Relaxed structures from a DFT study of interstitial Ag at the Te core of the 30° Shockley partial in CdTe (F-43m)

They can include metastable forms and reference structures, such as a clean host or a free molecule. Learned potentials proposed many of the starting structures, and made any amorphous part.

Carriers that the clean core traps (288 Cd and 288 Te atoms, charge +2), relaxed in r2SCAN:
576
Lattice="24.8616 -22.7179 1.0841 23.4425 22.7179 -1.3517 0 0 18.5481" pbc="T T T"
Cd 33.16 11.821 -0.66
Cd 17.089 11.769 -0.555
Te 17.123 14.627 -0.552
Te 27.871 7.074 -0.456
Cd 22.491 7.999 -0.452
Cd 30.53 8.038 -0.528
Te 22.474 10.841 -0.488
Te 30.499 10.865 -0.546
Cd 25.153 11.793 -0.486
Te 25.172 14.634 -0.458
Cd 19.816 15.559 -0.47
Cd 27.848 15.592 -0.497
Cd 27.945 4.244 -0.363
Te 19.883 18.41 -0.386
Te 27.899 18.434 -0.409
Cd 22.576 19.374 -0.363
Cd 25.489 0.461 -0.153
Te 30.866 -0.512 -0.141
Cd 33.478 0.512 -0.14
Cd 31.101 -3.35 0.098
Te 36.621 -4.205 0.197
Cd 36.599 -7.088 0.317
Cd 14.898 -3.43 0.332
Te 17.76 -8.035 0.35
Cd 12.393 -7.226 0.626
Cd 39.331 -3.382 0.608
Te 9.701 -8.076 0.749
Te 12.31 -4.41 0.791
Cd 7.14 -3.364 0.864
Te 39.595 -0.506 0.917
Te 47.607 -0.499 0.86
Cd 44.954 0.467 0.921
Te 7.279 -0.507 1.095
Cd 4.614 0.488 1.118
Te 4.893 3.32 1.328
Cd 39.954 4.37 1.327
Cd 7.587 4.283 1.363
Te 7.657 7.121 1.437
Te 39.93 7.172 1.411
Cd 37.231 0.755 1.566
Te 37.251 3.51 1.64
Cd 10.371 7.996 1.557
Cd 34.533 8.113 1.633
Cd 13.069 11.8 1.637
Te 13.125 3.192 1.664
Te 15.761 7.055 1.732
Te 34.528 10.926 1.651
Te 31.893 7.106 1.787
Cd 18.448 7.994 1.824
Te 18.443 10.842 1.771
Te 26.491 10.849 1.833
Cd 21.128 11.78 1.828
Cd 29.161 11.809 1.782
Te 21.155 14.626 1.848
Te 29.165 14.642 1.819
Te 21.232 3.283 1.922
Cd 15.772 4.21 1.854
Cd 31.929 4.285 1.868
Te 23.843 7.062 1.874
Cd 26.515 8.013 1.862
Cd 23.838 15.579 1.864
Te 23.899 18.422 1.948
Cd 26.58 19.395 1.925
Te 29.299 3.286 1.961
Cd 23.914 4.224 1.961
Cd 21.43 0.451 2.135
Te 18.734 -0.504 2.174
Te 26.854 -0.497 2.167
Te 34.863 -0.503 2.19
Cd 13.547 0.392 2.245
Cd 29.507 0.462 2.16
Cd 24.406 -18.446 2.445
Te 24.38 -4.262 2.366
Te 32.494 -4.266 2.431
Cd 18.989 -3.359 2.405
Cd 27.052 -3.329 2.36
Te 21.724 -19.423 2.517
Te 24.475 -15.612 2.529
Cd 27.157 -14.659 2.5
Te 27.179 -11.818 2.519
Cd 29.862 -10.88 2.536
Te 21.787 -8.037 2.537
Te 29.852 -8.034 2.486
Cd 24.46 -7.099 2.473
Cd 32.54 -7.125 2.542
Cd 35.185 -3.37 2.48
Cd 19.174 -14.623 2.625
Te 35.248 -11.863 2.614
Cd 21.825 -10.868 2.567
Te 37.946 -8.048 2.65
Te 16.332 -4.276 2.612
Te 19.146 -11.803 2.666
Cd 16.409 -7.106 2.674
Cd 40.644 -7.151 2.849
Cd 13.774 -10.891 2.863
Te 13.756 -8.074 2.939
Te 40.7 -4.286 2.925
Cd 43.415 -3.366 3.019
Cd 8.395 -7.122 3.09
Cd 11.06 -3.305 3.133
Te 8.404 -4.294 3.194
Te 43.603 -0.517 3.229
Cd 40.988 0.51 3.241
Te 3.281 -0.48 3.42
Te 11.134 -0.503 3.426
Cd 8.565 0.594 3.407
Cd 0.624 0.481 3.458
Te 41.189 3.313 3.629
Te 8.946 3.384 3.687
Cd 38.591 8.098 3.747
Cd 11.707 4.221 3.911
Te 11.704 7.069 3.899
Te 35.901 7.205 3.941
Cd 35.855 4.409 3.973
Te 14.408 10.845 3.97
Cd 33.175 11.846 3.981
Cd 14.401 7.982 4.052
Cd 30.536 8.046 4.109
Te 30.514 10.874 4.091
Cd 17.094 11.776 4.088
Te 17.125 14.633 4.087
Cd 27.84 15.598 4.146
Te 17.224 3.305 4.16
Te 33.281 3.317 4.193
Cd 19.906 4.246 4.248
Te 19.817 7.08 4.152
Te 27.878 7.077 4.18
Cd 22.499 8.013 4.191
Te 22.476 10.851 4.151
Cd 25.153 11.798 4.153
Te 25.165 14.637 4.181
Cd 19.818 15.561 4.168
Te 27.879 18.434 4.237
Te 25.287 3.291 4.288
Cd 27.946 4.246 4.271
Te 19.883 18.411 4.252
Cd 22.575 19.374 4.274
Te 22.824 -0.486 4.447
Te 30.865 -0.51 4.492
Cd 25.489 0.463 4.462
Cd 33.478 0.512 4.496
Te 14.909 -0.499 4.59
Cd 17.523 0.514 4.576
Cd 28.412 -18.441 4.736
Te 20.349 -4.258 4.732
Te 28.419 -4.264 4.689
Cd 23.014 -3.317 4.67
Cd 31.099 -3.347 4.733
Te 25.722 -19.405 4.757
Cd 20.431 -18.439 4.843
Te 28.494 -15.602 4.814
Cd 25.835 -10.876 4.836
Te 25.809 -8.037 4.795
Cd 28.487 -7.106 4.796
Te 36.622 -4.205 4.835
Te 20.473 -15.61 4.933
Cd 23.153 -14.654 4.852
Cd 31.184 -14.662 4.85
Te 23.157 -11.82 4.881
Te 31.215 -11.814 4.855
Cd 33.913 -10.909 4.934
Te 33.917 -8.043 4.869
Cd 20.431 -7.092 4.851
Cd 17.804 -10.869 4.992
Te 17.768 -8.046 4.978
Cd 36.598 -7.089 4.952
Cd 15.013 -3.307 4.96
Te 15.128 -11.806 5.166
Cd 39.332 -3.382 5.245
Cd 12.411 -7.117 5.267
Te 9.734 -8.051 5.393
Te 12.394 -4.303 5.393
Cd 7.106 -3.301 5.524
Te 47.594 -0.499 5.503
Te 39.6 -0.505 5.556
Cd 44.944 0.469 5.56
Te 7.225 -0.465 5.664
Cd 4.59 0.512 5.757
Cd 12.476 0.314 5.913
Te 4.878 3.338 5.971
Cd 7.587 4.277 6.024
Cd 39.956 4.365 5.966
Te 39.934 7.167 6.049
Te 7.657 7.121 6.09
Cd 37.235 0.753 6.205
Te 13.032 3.172 6.196
Cd 10.373 7.987 6.238
Te 37.253 3.508 6.278
Cd 34.535 8.116 6.27
Te 34.532 10.928 6.289
Cd 13.064 11.81 6.276
Te 15.737 6.984 6.372
Te 31.895 7.109 6.425
Te 18.433 10.82 6.409
Cd 29.171 11.818 6.415
Cd 15.739 4.1 6.453
Cd 31.93 4.288 6.504
Te 23.863 7.08 6.511
Cd 18.411 7.963 6.462
Cd 26.533 8.027 6.499
Te 26.502 10.861 6.469
Cd 21.115 11.769 6.468
Te 21.149 14.618 6.487
Te 29.174 14.649 6.453
Cd 23.829 15.576 6.504
Te 21.278 3.302 6.573
Te 29.301 3.289 6.596
Cd 23.946 4.246 6.605
Te 23.888 18.419 6.591
Cd 26.566 19.395 6.565
Te 18.896 -0.488 6.836
Te 26.851 -0.491 6.793
Te 34.863 -0.502 6.826
Cd 21.534 0.476 6.783
Cd 29.505 0.463 6.792
Te 24.373 -4.257 6.994
Cd 27.045 -3.324 6.993
Cd 24.399 -18.444 7.079
Cd 27.156 -14.655 7.134
Te 29.85 -8.031 7.121
Cd 24.456 -7.094 7.108
Te 32.492 -4.261 7.067
Cd 35.183 -3.369 7.116
Cd 18.995 -3.32 7.051
Te 21.718 -19.421 7.154
Te 24.473 -15.609 7.165
Te 27.177 -11.814 7.155
Cd 21.826 -10.861 7.202
Cd 29.861 -10.878 7.168
Te 21.783 -8.03 7.167
Cd 32.538 -7.121 7.173
Te 16.365 -4.295 7.25
Cd 19.179 -14.626 7.263
Te 35.247 -11.865 7.266
Te 19.15 -11.806 7.302
Te 37.946 -8.04 7.288
Cd 16.424 -7.106 7.302
Cd 13.772 -10.87 7.491
Cd 40.645 -7.147 7.488
Te 13.761 -8.056 7.561
Te 40.703 -4.282 7.564
Cd 8.397 -7.095 7.717
Cd 43.418 -3.363 7.658
Cd 11.073 -3.23 7.704
Te 8.422 -4.274 7.814
Te 43.608 -0.516 7.875
Cd 40.993 0.51 7.882
Cd 8.627 0.437 7.968
Te 3.264 -0.48 8.059
Cd 0.613 0.483 8.102
Te 11.212 -0.5 8.222
Te 8.926 3.288 8.32
Te 41.191 3.314 8.269
Cd 38.59 8.099 8.378
Cd 11.686 4.07 8.52
Te 11.708 6.969 8.544
Cd 35.854 4.409 8.61
Te 35.901 7.205 8.578
Te 14.402 10.833 8.6
Cd 33.179 11.856 8.616
Cd 14.377 7.968 8.664
Cd 30.544 8.054 8.747
Te 30.519 10.881 8.728
Cd 17.089 11.771 8.719
Te 17.124 14.629 8.724
Te 17.207 3.23 8.773
Te 33.28 3.318 8.831
Te 19.815 7.063 8.778
Te 27.887 7.086 8.819
Cd 22.494 8.007 8.822
Te 22.478 10.849 8.786
Cd 25.155 11.8 8.788
Te 25.171 14.639 8.817
Cd 19.817 15.561 8.806
Cd 27.845 15.602 8.776
Te 14.88 -0.58 8.906
Te 25.308 3.298 8.931
Cd 19.861 4.22 8.863
Cd 27.963 4.256 8.912
Te 19.885 18.412 8.893
Te 27.894 18.439 8.868
Cd 22.578 19.377 8.919
Te 22.879 -0.484 9.108
Te 30.861 -0.509 9.128
Cd 25.531 0.47 9.114
Cd 33.474 0.513 9.131
Cd 17.457 0.377 9.158
Te 28.413 -4.261 9.323
Cd 23.025 -3.316 9.311
Te 25.709 -19.403 9.395
Cd 28.395 -18.432 9.37
Te 25.806 -8.034 9.431
Cd 28.485 -7.105 9.433
Te 20.365 -4.26 9.372
Cd 31.095 -3.347 9.37
Cd 20.434 -18.436 9.484
Te 28.485 -15.593 9.453
Cd 23.156 -14.651 9.492
Cd 31.172 -14.646 9.482
Te 23.156 -11.816 9.518
Te 31.211 -11.801 9.492
Cd 25.836 -10.875 9.475
Te 33.914 -8.025 9.505
Cd 20.437 -7.089 9.489
Te 36.621 -4.201 9.472
Te 20.475 -15.608 9.575
Cd 17.807 -10.874 9.629
Cd 33.905 -10.885 9.565
Te 17.776 -8.054 9.612
Cd 36.6 -7.083 9.591
Cd 15.054 -3.261 9.607
Te 15.129 -11.806 9.791
Cd 12.417 -7.099 9.89
Cd 39.332 -3.38 9.882
Te 9.74 -8.043 10.018
Te 12.415 -4.297 9.978
Cd 7.123 -3.292 10.141
Te 39.597 -0.504 10.193
Te 47.609 -0.497 10.161
Cd 44.957 0.468 10.207
Te 7.221 -0.455 10.297
Cd 4.585 0.513 10.379
Te 4.868 3.34 10.602
Cd 7.573 4.282 10.6
Cd 39.955 4.369 10.602
Te 7.652 7.124 10.713
Te 39.932 7.172 10.686
Cd 37.23 0.754 10.842
Cd 10.363 8.008 10.814
Te 13.118 3.187 10.871
Te 37.253 3.509 10.915
Cd 34.535 8.118 10.907
Te 34.53 10.931 10.926
Cd 13.068 11.806 10.907
Cd 15.773 4.196 11.015
Te 15.764 7.051 10.994
Te 18.446 10.844 11.044
Cd 29.174 11.827 11.049
Cd 31.932 4.29 11.144
Te 23.861 7.083 11.146
Te 31.896 7.111 11.064
Cd 18.447 7.992 11.084
Cd 26.531 8.031 11.134
Te 26.505 10.866 11.105
Cd 21.13 11.784 11.101
Te 21.16 14.631 11.124
Te 29.182 14.66 11.087
Cd 23.843 15.584 11.14
Cd 13.562 0.316 11.156
Te 21.274 3.306 11.194
Te 29.304 3.291 11.24
Cd 23.943 4.248 11.234
Te 23.909 18.427 11.229
Cd 26.591 19.4 11.196
Cd 21.537 0.483 11.407
Cd 29.517 0.466 11.438
Te 18.904 -0.499 11.452
Te 26.865 -0.491 11.451
Te 34.86 -0.501 11.462
Te 24.376 -4.258 11.641
Cd 27.048 -3.325 11.634
Cd 24.403 -18.444 11.724
Cd 24.457 -7.094 11.749
Te 32.49 -4.262 11.704
Cd 19.026 -3.322 11.696
Te 21.721 -19.42 11.795
Te 24.475 -15.609 11.806
Cd 27.159 -14.657 11.78
Te 27.178 -11.815 11.795
Cd 21.824 -10.862 11.84
Cd 29.861 -10.878 11.81
Te 21.783 -8.031 11.809
Te 29.849 -8.03 11.759
Cd 32.537 -7.123 11.817
Cd 35.181 -3.368 11.753
Cd 19.176 -14.62 11.902
Te 35.245 -11.851 11.888
Te 19.146 -11.8 11.948
Te 37.947 -8.043 11.924
Cd 16.435 -7.132 11.938
Te 16.396 -4.317 11.873
Cd 13.775 -10.888 12.12
Cd 40.645 -7.148 12.123
Te 13.768 -8.073 12.175
Te 40.701 -4.284 12.2
Cd 8.409 -7.092 12.338
Cd 43.416 -3.364 12.296
Cd 11.117 -3.297 12.3
Te 8.443 -4.262 12.439
Te 43.603 -0.516 12.511
Cd 40.989 0.512 12.518
Cd 8.591 0.59 12.537
Te 11.185 -0.475 12.565
Te 3.312 -0.476 12.717
Cd 0.649 0.479 12.756
Te 41.189 3.316 12.906
Te 8.948 3.376 12.93
Cd 38.592 8.102 13.017
Cd 11.706 4.227 13.088
Cd 35.856 4.41 13.246
Te 11.704 7.073 13.156
Te 35.903 7.206 13.214
Te 14.41 10.848 13.24
Cd 14.402 7.986 13.3
Cd 33.175 11.855 13.253
Te 17.229 3.313 13.372
Te 19.822 7.085 13.417
Cd 30.539 8.054 13.385
Te 22.484 10.859 13.424
Te 30.516 10.882 13.365
Cd 17.097 11.779 13.356
Cd 25.162 11.808 13.426
Te 17.128 14.635 13.361
Cd 19.821 15.563 13.443
Cd 27.858 15.607 13.413
Te 33.283 3.318 13.469
Cd 19.91 4.248 13.497
Cd 27.95 4.254 13.55
Te 27.881 7.085 13.455
Cd 22.504 8.02 13.46
Te 25.182 14.648 13.455
Te 19.887 18.412 13.528
Te 27.915 18.45 13.509
Te 14.965 -0.548 13.641
Te 25.293 3.296 13.569
Cd 22.58 19.374 13.552
Cd 17.541 0.518 13.709
Te 22.86 -0.487 13.75
Te 30.865 -0.508 13.774
Cd 25.517 0.469 13.759
Cd 33.479 0.513 13.773
Te 25.724 -19.405 14.037
Cd 28.413 -18.442 14.016
Te 20.361 -4.265 14.031
Te 28.418 -4.262 13.963
Cd 23.026 -3.319 13.957
Cd 31.099 -3.346 14.008
Cd 20.432 -18.436 14.121
Te 28.495 -15.603 14.097
Cd 23.152 -14.652 14.128
Cd 31.185 -14.66 14.119
Te 31.215 -11.813 14.131
Cd 25.834 -10.875 14.112
Te 25.807 -8.036 14.07
Te 33.916 -8.044 14.143
Cd 20.436 -7.098 14.13
Cd 28.485 -7.105 14.071
Te 36.619 -4.206 14.107
Te 20.472 -15.608 14.212
Te 23.155 -11.818 14.155
Cd 33.914 -10.91 14.21
Cd 36.597 -7.089 14.226
Cd 15.061 -3.316 14.17
Cd 17.803 -10.864 14.276
Te 17.766 -8.039 14.273
Te 15.126 -11.801 14.431
Cd 12.425 -7.154 14.502
Cd 39.33 -3.382 14.518
Te 12.44 -4.333 14.573
Te 9.736 -8.039 14.651
Cd 7.151 -3.331 14.779
Te 39.596 -0.506 14.829
Te 47.604 -0.5 14.789
Cd 44.953 0.469 14.839
Te 7.388 -0.467 14.934
Cd 12.619 0.397 14.881
Cd 4.691 0.479 15.022
Te 4.906 3.318 15.245
Cd 7.599 4.287 15.248
Cd 39.955 4.37 15.24
Te 39.931 7.173 15.324
Te 13.031 3.202 15.418
Te 7.665 7.12 15.365
Cd 37.233 0.756 15.48
Cd 10.385 7.976 15.5
Cd 34.534 8.115 15.541
Cd 13.065 11.806 15.547
Te 37.253 3.51 15.552
Cd 15.734 4.131 15.613
Te 15.738 7.001 15.635
Te 34.53 10.929 15.56
Te 31.894 7.108 15.699
Cd 18.419 7.971 15.72
Te 18.436 10.825 15.681
Te 26.507 10.866 15.742
Cd 21.12 11.772 15.74
Cd 29.177 11.835 15.687
Te 29.198 14.673 15.725
Te 21.249 3.289 15.846
Cd 31.929 4.287 15.779
Te 23.856 7.074 15.784
Cd 26.527 8.029 15.772
Te 21.156 14.621 15.761
Cd 23.839 15.577 15.776
Cd 26.583 19.397 15.834
Te 29.3 3.288 15.874
Cd 23.926 4.237 15.877
Te 23.905 18.421 15.863
Te 18.843 -0.532 16.039
Cd 21.508 0.461 16.046
Te 26.854 -0.494 16.093
Te 34.865 -0.503 16.102
Cd 29.508 0.463 16.078
Te 24.383 -4.262 16.279
Te 32.493 -4.263 16.34
Cd 27.055 -3.327 16.273
Te 21.722 -19.421 16.43
Cd 24.404 -18.446 16.359
Te 24.473 -15.611 16.441
Cd 27.155 -14.657 16.412
Te 27.178 -11.816 16.43
Cd 29.86 -10.879 16.442
Te 21.785 -8.035 16.448
Te 29.851 -8.032 16.394
Cd 24.46 -7.099 16.388
Cd 32.538 -7.123 16.448
Cd 18.999 -3.378 16.353
Cd 35.184 -3.37 16.39
Cd 19.175 -14.622 16.54
Te 35.25 -11.876 16.541
Cd 21.826 -10.866 16.479
Te 16.326 -4.259 16.545
Te 19.147 -11.801 16.585
Te 37.945 -8.044 16.561
Cd 16.414 -7.088 16.587
Cd 13.775 -10.881 16.76
Te 13.755 -8.061 16.824
Cd 40.644 -7.149 16.76
Te 40.7 -4.284 16.836
Cd 11.234 -3.407 16.949
Cd 43.415 -3.365 16.93
Cd 8.428 -7.073 16.982
Te 8.506 -4.229 17.079
Te 43.601 -0.517 17.144
Cd 40.987 0.511 17.153
Te 3.318 -0.478 17.32
Cd 8.244 0.68 17.335
Te 11.764 -0.6 17.373
Cd 0.653 0.48 17.37
Te 41.189 3.315 17.542
Te 8.989 3.346 17.588
Cd 38.588 8.105 17.655
Cd 11.801 4.069 17.812
Te 11.715 6.955 17.821
Cd 35.853 4.411 17.883
Te 35.9 7.208 17.851
Cd 14.383 7.966 17.941
Te 14.402 10.828 17.875
Te 17.132 3.316 18.044
Te 33.281 3.317 18.104
Cd 19.858 4.235 18.137
Te 19.802 7.067 18.052
Te 25.286 3.288 18.204
Te 14.401 -0.639 18.311
Cd 17.813 0.639 18.332
Te 22.822 -0.488 18.394
Cd 28.417 -18.447 18.645
Te 28.421 -4.266 18.601
Cd 23.036 -3.318 18.589
Te 25.728 -19.406 18.669
Te 28.49 -15.607 18.726
Cd 25.836 -10.878 18.749
Te 25.811 -8.039 18.707
Cd 28.49 -7.109 18.708
Te 20.371 -4.274 18.663
Cd 20.432 -18.439 18.757
Te 20.473 -15.61 18.848
Cd 23.153 -14.654 18.765
Cd 31.171 -14.65 18.756
Te 23.157 -11.82 18.793
Te 31.212 -11.806 18.766
Cd 33.908 -10.894 18.839
Te 33.915 -8.034 18.778
Cd 20.435 -7.112 18.77
Cd 17.799 -10.862 18.907
Te 15.122 -11.798 19.071
